Calculated properties

compound  symmetry  system  theory  remark  result
Ti3TlC  Pm-3m, no. 221  -  r2SCAN meta-GGA  -  total magnetic moment per atom 0.00 Bohr magnetons per atom
Cu3Mg2AsO6  R-3c, no. 167  -  Kwant, on bands from HSE06 with spin-orbit coupling  or less  tunnel diode peak current density JP -6 log₁₀ of A/cm²
V5GaC2  Immm, no. 71  -  DFT-LDA  -  reflectance at a wavelength of 58.4 nm from time-dependent density functional theory 17.7 %; reflectance at a wavelength of 30.4 nm from time-dependent density functional theory 0.70 %; inverse absorption coefficient α⁻¹ at 58.4 nm from time-dependent density functional theory 9.0 nm; inverse absorption coefficient α⁻¹ at 30.4 nm from time-dependent density functional theory 14.4 nm
Sr2SF2  P-3m1  -  r2SCAN meta-GGA  -  ΔEf -3.50 eV atom⁻¹
Mg2GeSiN4  Pc, no. 7  temperature: 300  Boltzmann equation in r2SCAN  -  BTE-calculated mean phonon thermal conductivity κph at 300 K using the r²SCAN functional 55.90 W m⁻¹ K⁻¹; minimum principal component of κph(300 K) from the BTE at the r²SCAN level 51.75 W m⁻¹ K⁻¹; ratio of κL in the most conductive direction to that in the least conductive at 300 K (Boltzmann transport, r²SCAN) 1.13; mean ratio of phonon line width to phonon frequency at 300 K (DFT-BTE, r2SCAN) 0.42 %; coherence fraction κC/(κP + κC) at 300 K from r2SCAN BTE calculations 0.35 %
Sc4MgIn3  Pmma, no. 51  (010) surface plane  r2SCAN+rVV10  -  γ_surf 1.40 J/m^2
TiMoB2  Amm2, no. 38  -  r2SCAN meta-GGA  -  incompressibility 276 GPa
BaCu2O2  I41/amd, no. 141  (103) surface plane  r2SCAN+rVV10  -  γ_surf 0.89 J/m^2
Y6Pt2C  C2/m, no. 12  -  HSE06 hybrid DFT  the magnetic order is undecided  total magnetic moment per atom 0.13 Bohr magnetons per atom
Ta3Be2  P4/mbm, no. 127  -  r2SCAN+rVV10  -  shear modulus G 116 GPa; Young's modulus (Y) 292 GPa
Hf4CN3  R-3m  -  phonons alone in r2SCAN, at 300 K  -  electron λ_mfp (300 K, r2SCAN) 6.0 nm
V5AlC2  Immm, no. 71  (103) surface plane  r2SCAN meta-GGA  -  γ_surf 2.63 J/m^2
NiGeO3  R3c, no. 161  -  Boltzmann equation in r2SCAN+U  without scattering by spins  ratio of κph along the most conductive direction to that along the least conductive (300 K, Boltzmann equation, r²SCAN+U) 1.17; smallest principal value of the lattice thermal conductivity tensor at 300 K from the Boltzmann transport equation with r²SCAN+U 16.81 W m⁻¹ K⁻¹; mean phonon thermal conductivity κph at 300 K calculated using r2SCAN with a Hubbard U correction 17.78 W m⁻¹ K⁻¹
Cu2CdSnTe2Se2  Fmm2  -  HSE06 hybrid DFT  -  volume per atom 27.6 Å^3/atom
LaYO2(O2)  Cm, no. 8  -  Boltzmann equation in r2SCAN  -  coherence fraction κC/(κP + κC) at 300 K from r2SCAN BTE calculations 2.13 %; ratio of κL in the most conductive direction to that in the least conductive at 300 K (Boltzmann transport, r²SCAN) 1.36; κ_lat along the lowest-conductivity axis (T = 300 K, r²SCAN) 6.90 W m⁻¹ K⁻¹; mean ratio of phonon line width to phonon frequency at 300 K (DFT-BTE, r2SCAN) 1.91 %; BTE-calculated mean phonon thermal conductivity κph at 300 K using the r²SCAN functional 8.47 W m⁻¹ K⁻¹
CdZnSn2Sb4  I-4, no. 82  -  G₀W₀@HSE06 with spin-orbit coupling  -  E_inv (G0W0, negative for inverted bands) 0.03 eV; G0W0 class margin 0.03 eV